crystal  system  functional  remark  ¹⁷O C_Q [MHz]  asymmetry parameter η of the electric field gradient tensor
low-density amorphous structure of InGaZnO<sub>4</sub> at 4.75 grams per cubic centimetre  O atom (bonded to 1 Ga and 2 Zn; 2.81 Å from the defect) at an O vacancy (charge 0; the missing O was bonded to 2 Ga and 1 Zn; nearest metals Ga at 2.1 Å, Ga at 2.4 Å, Zn at 2.6 Å, In at 3.6 Å and In at 3.6 Å)  r²SCAN  such values missed their lab check; a learned potential made the glass  -4.27  0.69